DFT results

With vdW-DF3-opt2, we obtain for a (100)-oriented surface of In2AlPSb2 (I-4m2, No. 119) (film 8.8 angstroms in thickness) an E_vac − E_VBM of 4.87 eV.
With HSE06, we obtain for a two-dimensional crystal of ZrSeTe (remark: doubtful) an E_vac − E_VBM of 5.19 eV.
With HSE06, we obtain for a (11-20)-oriented surface of Si5C3 (P3m1, No. 156) (film 6.3 angstroms in thickness) an E_vac − E_VBM of 4.80 eV.
Calculations on a two-dimensional crystal of NiS6F2 (C2/m, No. 12) (1-layer) with rVV10 (remark: not the ground state) yield an E_vac − E_VBM of 5.68 eV.
With optB88-vdW, we obtain for a two-dimensional crystal of AsS2 (C2, No. 5) (2 monolayers) (remark: doubtful: the cells may differ in a second way, such as a distortion that only some of them made, so their differences needn't come from the stated change) an E_vac − E_VBM of 5.77 eV.
Calculations on a (100)-oriented surface of GaAl2N3 (C2/m, No. 12) (film 12.3 angstroms in thickness) with HSE06 yield an E_vac − E_VBM of 5.24 eV.
With HISS, we obtain for a (100)-oriented surface of GaB2P3 (Imm2, No. 44) (film 10.1 angstroms in thickness) an E_vac − E_VBM of 6.22 eV.
Calculations on the (11-20) surface of BaSbAsO6 (P312) (10.3 Å film) with BEEF-vdW yield an E_vac − E_VBM of 7.22 eV.
With HSE06, we obtain for the (100) surface of LiCl2 (P-1) (17.5 Å film) an E_vac − E_VBM of 8.04 eV.
Calculations on the (100) surface of Na5H4F (C2/m) (9.7 Å film) with PBEsol yield an E_vac − E_VBM of 3.82 eV.
Calculations on a (010)-oriented surface of Cs2PdSb2 (Cmcm, No. 63) (film 7.5 angstroms in thickness) with HLE17 yield an E_vac − E_VBM of 2.88 eV.
With r²SCAN, we obtain for a two-dimensional crystal of SnP2O6F2 (P-3, No. 147) (1-layer) an E_vac − E_VBM of 9.00 eV.